Simulation summary

ordered Ba0.5Sr0.5TiO3 [Fm-3m] by PET-OMAD-S+D3(BJ) (machine-learned potential) (remark: doubtful: the cell and its end members may not have kept one structure) -> E_mix (ref. SrTiO3 and BaTiO3, both R-3c) 7.150 meV/atom